DFT results

## GaCo$_{4}$CuS$_{8}$ (space group F$\bar{4}$3m)
r²SCAN results
highest thickness-shear piezoelectric coupling K²: 0.1 %
highest transverse thin-film piezoelectric coefficient e$_{31}$,f: 0.08 C m⁻²
energy-harvesting figure of merit FOM_max: 0.06 GPa

## La2Bi4O9 (space group C2)
r²SCAN results
highest thickness-shear piezoelectric coupling K²: 16.6 %
highest transverse thin-film piezoelectric coefficient e$_{31}$,f: 1.88 C m⁻²
energy-harvesting figure of merit FOM_max: 7.8 GPa

## TiCr$_{2}$MnO$_{6}$ (space group R3)
r2SCAN+U and HSE06 results
highest thickness-shear piezoelectric coupling K²: 5.1 %
highest transverse thin-film piezoelectric coefficient e$_{31}$,f: 0.96 C m⁻²
energy-harvesting figure of merit FOM_max: 6.9 GPa

## MoNa$_{3}$O$_{3}$N (space group Pmn2$_{1}$)
r²SCAN results
highest thickness-shear piezoelectric coupling K²: 26.0 %
highest transverse thin-film piezoelectric coefficient e$_{31}$,f: 0.84 C m⁻²
energy-harvesting figure of merit FOM_max: 11.6 GPa

## Sr9As4S15 (space group R3m)
r2SCAN+rVV10 and r2SCAN results
highest thickness-shear piezoelectric coupling K²: 2.7 %
highest transverse thin-film piezoelectric coefficient e$_{31}$,f: 0.26 C m⁻²
energy-harvesting figure of merit FOM_max: 0.78 GPa

## ordered Hg$_{0.5}$Zn$_{0.5}$Se (space group I$\bar{4}$2d)
r2SCAN+rVV10 and r2SCAN results
highest thickness-shear piezoelectric coupling K²: 1.9 %
highest transverse thin-film piezoelectric coefficient e$_{31}$,f: 0.30 C m⁻²
energy-harvesting figure of merit FOM_max: 0.61 GPa

## InScTe$_{3}$ (space group Cmc2$_{1}$)
r2SCAN+rVV10 and r2SCAN results
highest thickness-shear piezoelectric coupling K²: 0.6 %
highest transverse thin-film piezoelectric coefficient e$_{31}$,f: 0.26 C m⁻²
energy-harvesting figure of merit FOM_max: 0.4 GPa

## Cu$_{2}$BiLaO$_{2}$S$_{2}$ (space group P4mm)
r²SCAN results
highest thickness-shear piezoelectric coupling K²: 25.0 %
highest transverse thin-film piezoelectric coefficient e$_{31}$,f: 2.01 C m⁻²
energy-harvesting figure of merit FOM_max: 11.5 GPa

## Sr2Al2SiO7 (space group P21)
r²SCAN results
highest thickness-shear piezoelectric coupling K²: 1.4 %
highest transverse thin-film piezoelectric coefficient e$_{31}$,f: 0.27 C m⁻²
energy-harvesting figure of merit FOM_max: 1.0 GPa

## Li2CuSb (space group F-43m)
r²SCAN results
highest thickness-shear piezoelectric coupling K²: 2.9 %
highest transverse thin-film piezoelectric coefficient e$_{31}$,f: 0.61 C m⁻²
energy-harvesting figure of merit FOM_max: 1.9 GPa

## 2H-MoSeS (space group P63mc)
r2SCAN+rVV10 and r2SCAN results
highest thickness-shear piezoelectric coupling K²: 1.1 %
highest transverse thin-film piezoelectric coefficient e$_{31}$,f: 0.03 C m⁻²
energy-harvesting figure of merit FOM_max: 0 GPa

## HfOSe (space group P213)
r²SCAN results
highest thickness-shear piezoelectric coupling K²: 1.5 %
highest transverse thin-film piezoelectric coefficient e$_{31}$,f: 0.44 C m⁻²
energy-harvesting figure of merit FOM_max: 1.3 GPa

## Bi$_{2}$TeSe$_{2}$ (space group R3m)
r2SCAN+rVV10 and r2SCAN results
highest thickness-shear piezoelectric coupling K²: 1.2 %
highest transverse thin-film piezoelectric coefficient e$_{31}$,f: 0.47 C m⁻²
energy-harvesting figure of merit FOM_max: 0.3 GPa

## TiSc$_{2}$O$_{5}$ (space group Cmc2$_{1}$)
r²SCAN results
highest thickness-shear piezoelectric coupling K²: 0.4 %
highest transverse thin-film piezoelectric coefficient e$_{31}$,f: 0.22 C m⁻²
energy-harvesting figure of merit FOM_max: 0.3 GPa

## TeSe (space group P1)
r2SCAN+rVV10 and r2SCAN results
highest thickness-shear piezoelectric coupling K²: 39.9 %
highest transverse thin-film piezoelectric coefficient e$_{31}$,f: 1.32 C m⁻²
energy-harvesting figure of merit FOM_max: 7.9 GPa

## CdBa$_{2}$As$_{2}$ (space group Cmc2$_{1}$)
r2SCAN+rVV10 and r2SCAN results
highest thickness-shear piezoelectric coupling K²: 7.8 %
highest transverse thin-film piezoelectric coefficient e$_{31}$,f: 0.70 C m⁻²
energy-harvesting figure of merit FOM_max: 3.2 GPa